Calculated properties

## gas-phase reaction GaMe2(NHtBu) → GaMe2(NH2) + Me2C=CH2
r2SCAN-D4//PBE0-D3(BJ) results
remark: not checked against measurements
single-step enthalpy barrier at 298 K: 278.3 kJ/mol

## gas-phase reaction between OsO4 and SiH4 yielding the addition product OsH(O)3(SiH3O)
ωB97M-V//ωB97X-D3(BJ) results
remark: not checked against measurements
activation enthalpy ΔH‡ at 298 K for the singlet pathway from isolated reactants: 137.3 kJ/mol

## the gas-phase silylation Ru(acac)2(CO)2 + Si2H6 → Ru(SiH3)(acac)(CO)2 + SiH3OC(CH3)(CHC(CH3)(O)), acac: acetylacetonate
PW6B95-D3(BJ)//ωB97X-D3(BJ) results
remark: not checked against measurements; part of the path wasn't followed, so the barrier may be higher; a far lower saddle may exist
activation enthalpy ΔH‡ at 298 K for the singlet pathway from isolated reactants: 122.7 kJ/mol

## the gas-phase silylation ZnCl2 + SiHCl3 → Zn(SiCl3)Cl + HCl
ωB97M-V//ωB97X-D3(BJ) results
remark: not checked against measurements
activation enthalpy ΔH‡ at 298 K for the singlet pathway from isolated reactants: 181.8 kJ/mol

## gas-phase reaction Al(NiPr2)3 → AlH(NiPr2)2 + iPrN=CMe2
ωB97M-V//PBE0-D3(BJ) results
remark: not checked against measurements
single-step enthalpy barrier at 298 K: 137.7 kJ/mol
Gibbs free energy of activation at 298 K and 1 bar (one step): 142 kJ/mol
Gibbs free energy of activation at 500 K and 1 bar (one step): 145 kJ/mol
Gibbs free energy of activation at 700 K and 1 bar (one step): 147 kJ/mol

## gas-phase reaction Hf(N(CH3)2)3Cp + HOSiH2OSiH2OH → Hf(OSiH2OSiH2OH)(N(CH3)2)3 + CpH, path: proton relay through the neighboring OH; second reactant: a molecular model of a pair of neighbouring silanols; surface modeled: silica
PW6B95-D3(BJ)//ωB97X-D3(BJ) results
remark: not checked against measurements; the direct proton transfer may be lower
activation enthalpy ΔH‡ at 298 K for the singlet pathway from isolated reactants: 82.8 kJ/mol

## gas-phase reaction HCl + SiF(OSiH3)3 → HF + SiCl(OSiH3)3, second reactant: a molecular model of a fluoride; surface modeled: silica
ωB97M-V//ωB97X-D3(BJ) results
remark: not checked against measurements
activation enthalpy ΔH‡ at 298 K for the singlet pathway from isolated reactants: 155.5 kJ/mol

## gas-phase silylation SiHCl3 + SiHCl3 → Si2Cl6 + H2
CCSD(T)//ωB97X-D3(BJ) results
remark: not checked against measurements
activation enthalpy ΔH‡ at 298 K for the singlet pathway from isolated reactants: 306.6 kJ/mol

## the gas-phase insertion WF6 + SiF2 → W(SiF3)F5
r2SCAN-D4//ωB97X-D3(BJ) (ωB97X-V for some structures) results
remark: the same calculation in ωB97M-V missed its lab check on activation energies
activation enthalpy ΔH‡ at 298 K for the singlet pathway from isolated reactants: 40.0 kJ/mol

## homogeneous gas-phase protolytic reaction between SiCl4 and N2H4 producing SiCl3NHNH2 and HCl
PW6B95-D3(BJ)//ωB97X-D3(BJ) results
remark: the same calculation in ωB97M-V missed its lab check on activation energies
activation enthalpy ΔH‡ at 298 K for the singlet pathway from isolated reactants: 57.3 kJ/mol

## gas-phase reaction Al(CH3CH(CH3)O)(N(CH3)2)2 → AlH(CH3CH(CH3)O)(N(CH3)2) + CH3NCH2
r2SCAN+rVV10//PBE0-D3(BJ) results
remark: the same calculation in ωB97M-V missed its lab check on main-group barriers; the saddle lies below the separated products
single-step activation enthalpy at 298 K: 160.6 kJ/mol

## the gas-phase silylation WH2Cp2 + SiH2Cl2 → WH(SiHCl2)Cp2 + H2
PBE0-D3(BJ)//ωB97X-D3(BJ) results
remark: not checked against measurements
activation enthalpy ΔH‡ at 298 K for the singlet pathway from isolated reactants: 117.2 kJ/mol

## gas-phase reaction SiH2(NEt2)2 + HF → SiHF(NEt2)2 + H2
PBE0-D3(BJ) results
remark: not checked against measurements; the barrier from the reactants' complex may be much higher
single-step enthalpy barrier at 298 K from separated reactants: 89.8 kJ/mol
entropy of activation at 298 K and 1 bar (elementary step, from separated reactants): -158 J/(mol K)

## gas-phase reaction Ga(vinyl)Cl2 → GaHCl2 + C2H2
ωB97M(2)//PBE0-D3(BJ) results
remark: not checked against measurements
single-step enthalpy barrier at 298 K: 253.6 kJ/mol

## gas-phase reaction Ru(cymene) + Si(OH)4 → RuH(OSi(OH)3)(cymene), second reactant: a molecular model of a silanol, in a model with no Si-H; surface modeled: silica; cymene: p-cymene
PW6B95-D3(BJ)//ωB97X-D3(BJ) (ωB97X-V for some structures) results
remark: not checked against measurements; another of the model's groups binds in the highest saddle, which may lie too low
activation enthalpy ΔH‡ at 298 K for the singlet pathway from isolated reactants: -37.3 kJ/mol

## gas-phase silylation SiHCl3 + SiHCl3 → SiHCl2SiCl3 + HCl
CCSD(T)//ωB97X-D3(BJ) results
remark: not checked against measurements
activation enthalpy ΔH‡ at 298 K for the singlet pathway from isolated reactants: 287.4 kJ/mol

## the gas-phase reaction SiHBr3 → SiBr2 + HBr
optB88-vdW//PBE0-D3(BJ) results
remark: the same calculation in ωB97M-V missed its lab check on main-group barriers
single-step activation enthalpy at 298 K: 208.3 kJ/mol

## the gas-phase reaction ZrCp2Cl2 + H2O → ZrCpCl2(OH) + CpH
ωB97M(2)//PBE0-D3(BJ) results
remark: not checked against measurements; the barrier from the reactants' complex may be much higher
single-step enthalpy barrier at 298 K from separated reactants: 102.2 kJ/mol

## the gas-phase silylation Nb(CH3)3Cl2 + Si2H6 → Nb(SiH3)(CH3)3Cl + SiH3Cl
ωB97M-V//ωB97X-D3(BJ) results
remark: not checked against measurements
activation enthalpy ΔH‡ at 298 K for the singlet pathway from isolated reactants: 162.1 kJ/mol

## vapor-phase conversion of MoOCl4 and CH3 into MoOCl3 and CH3Cl by an abstraction mechanism
PW6B95-D3(BJ)//ωB97X-D3(BJ) results
remark: the same calculation in ωB97M-V missed its lab check on activation energies
ΔH‡(298 K) relative to separated reactants on the doublet surface: -16.5 kJ/mol

## gas-phase reaction AlCl2(NEt2) → AlHCl2 + EtN=CHMe
r2SCAN-D4//PBE0-D3(BJ) results
remark: not checked against measurements; the saddle lies below the separated products
single-step enthalpy barrier at 298 K: 122.3 kJ/mol

## the gas-phase reaction CdEt2 → CdHEt + C2H4
PBE0-D3(BJ) results
remark: not checked against measurements
single-step enthalpy barrier at 298 K: 207.2 kJ/mol
entropy of activation at 298 K and 1 bar (one step): -7 J/(mol K)

## the gas-phase reaction TiCp(NMe2)3 + NH3 → TiCp(NH2)(NMe2)2 + HNMe2
CCSD(T)//PBE0-D3(BJ) results
remark: not checked against measurements; the barrier from the reactants' complex may be much higher
single-step enthalpy barrier at 298 K from separated reactants: 68.9 kJ/mol

## gas-phase reaction MoOCl4 + HF → MoOFCl3 + HCl
ωB97M-V//PBE0-D3(BJ) results
remark: not checked against measurements; the barrier from the reactants' complex may be much higher
single-step enthalpy barrier at 298 K from separated reactants: 23.8 kJ/mol
GTS − ΣG(separated reactants) at 298 K and 1 bar, one step: 66 kJ/mol
GTS − ΣG(separated reactants) at 500 K and 1 bar, one step: 95 kJ/mol
GTS − ΣG(separated reactants) at 700 K and 1 bar, one step: 124 kJ/mol

## reaction of WF6 with Si2H6 to form W(SiH3)F5 and SiH3F in the gas phase
PW6B95-D3(BJ)//ωB97X-D3(BJ) results
remark: not checked against measurements
activation enthalpy ΔH‡ at 298 K for the singlet pathway from isolated reactants: 175.7 kJ/mol

## gas-phase reaction SiCl3(CH2CH2CH3) + Si(CH3)(OSiH3)3 → SiCl2(CH3)(CH2CH2CH3) + SiCl(OSiH3)3, second reactant: a molecular model of a methyl; surface modeled: a low-k organosilicate
PBE0-D3(BJ)//ωB97X-D3(BJ) results
remark: not checked against measurements
activation enthalpy ΔH‡ at 298 K for the singlet pathway from isolated reactants: 256.4 kJ/mol

## the gas-phase reaction Al(CH3CH(CH2)CH3)2I → AlH(CH3CH(CH2)CH3)I + CH3C(CH2)CH3
ωB97M(2)//PBE0-D3(BJ) results
remark: the same calculation in ωB97M-V missed its lab check on main-group barriers; the saddle lies below the separated products
single-step activation enthalpy at 298 K: 111.7 kJ/mol

## the gas-phase protolysis SiHCl3 + HN(CH3)2 → SiCl3N(CH3)2 + H2
ωB97M-V//ωB97X-D3(BJ) results
remark: this method missed its lab check on activation energies
activation enthalpy ΔH‡ at 298 K for the singlet pathway from isolated reactants: 120.2 kJ/mol

## gas-phase reaction Zr(OiPr)4 + H2S → Zr(OiPr)3(SH) + iPrOH
ωB97M(2)//PBE0-D3(BJ) results
remark: not checked against measurements; the saddle lies below the separated products; the barrier from the reactants' complex may be much higher
single-step enthalpy barrier at 298 K from separated reactants: 9.1 kJ/mol

## gas-phase reaction B(NEtMe)3 + HF → BF(NEtMe)2 + HNEtMe
ωB97M(2)//PBE0-D3(BJ) results
remark: not checked against measurements; the barrier from the reactants' complex may be much higher
single-step enthalpy barrier at 298 K from separated reactants: 43.3 kJ/mol

## gas-phase abstraction Ru(C2H5)Cp(CO)2 + NH2 → Ru(C2H4)Cp(CO)2 + NH3
PBE0-D3(BJ)//ωB97X-D3(BJ) results
remark: the same calculation in ωB97M-V missed its lab check on activation energies
ΔH‡(298 K) relative to separated reactants on the doublet surface: 5.4 kJ/mol

## gas-phase reaction La(NiPr2)3 → LaH(NiPr2)2 + iPrN=CMe2
PBE0-D3(BJ) results
remark: not checked against measurements; the saddle lies below the separated products
single-step enthalpy barrier at 298 K: 93.0 kJ/mol
entropy of activation at 298 K and 1 bar (one step): -13 J/(mol K)